Calculated properties

At the transition-state theory on rev-vdW-DF2//r²SCAN+rVV10 (no better than guessing on published processes) level, the initial uptake of methoxo(methyl)bis(methylcyclopentadienyl)hafnium after the inhibitor 3-hexyne (100 Pa; a layer with a one-molecule gap in each cell wherever it stays) on pristine W(110) compared with an amorphous Si3N4 surface carrying 4.3 NH2 and 4.3 NH groups per nm² (precursor pressure of 10 Pa) (remark: this method missed its lab check on sticking probabilities; first steps on ideal surfaces, not a film's selectivity; one patch of a glass that a learned potential made; the slab has a lower form; this approach missed its lab check on selectivity; uptake on W(110) is rough) shows an orders of magnitude by which uptake on W(110) is faster than on Si3N4 at 150 °C of 0.3, an orders of magnitude by which uptake on W(110) is faster than on Si3N4 at 250 °C of 0.4 and an orders of magnitude by which uptake on W(110) is faster than on Si3N4 at 350 °C of 0.5.